Computed values

| formula | space group | functional | remark | E_mix (ref. PtCo5Al6 and PtRh5Al6, both Cmmm) [meV atom⁻¹] |
|---|---|---|---|---|
| PtCo3Rh2Al6 | Amm2, orthorhombic | HISS | doubtful: it includes the strain energy of another functional's geometry | -61.23 |